Calculated properties

At the LAK on r2SCAN geometries level, an O atom (bonded to 1 In and 2 Zn; 3.56 Å from the defect) at an O vacancy (charge 0; the missing O was bonded to 1 Ga and 3 Zn; nearest metals Ga at 1.6 Å, Zn at 1.7 Å, Zn at 2.5 Å, Zn at 2.6 Å and Zn at 3.7 Å) in amorphous InGaZnO4 of low density (5.24 g/cm³) (remark: such values missed their lab check; a learned potential made the glass) shows a nuclear quadrupole coupling constant C_Q of ¹⁷O of 4.58 MHz.
According to DFT (r2SCAN), an O atom (bonded to 2 In, 1 Ga and 1 Zn; 3.89 Å from the defect) at interstitial H (charge +1; as a hydroxyl; nearest metals Ga at 2.4 Å, In at 2.5 Å, Zn at 2.6 Å, In at 2.6 Å and Zn at 3.0 Å) in amorphous oxide with a metal composition of In:Ga:Zn = 2:1:1 (remark: such values missed their lab check; a learned potential made the glass) has a nuclear quadrupole coupling constant C_Q of ¹⁷O of 2.20 MHz and an electric field gradient asymmetry parameter of 0.73.